First-principles data

a slab model of the orthorhombic Pca21 HfO2 (111) surface (free-standing, 5 cation layers) (polar axis: c, cell: 1x2 (90 Å²), adsorbates: OH⁻ (positive face) and H⁺ (negative face), pairs per cell: 1) was studied in r2SCAN on r2SCAN+rVV10 geometries (remark: not checked against measurements; sensitive to the arrangement of H), where its electron potential energy in vacuum outside the positive polar surface minus that outside the negative one equals -0.92 eV.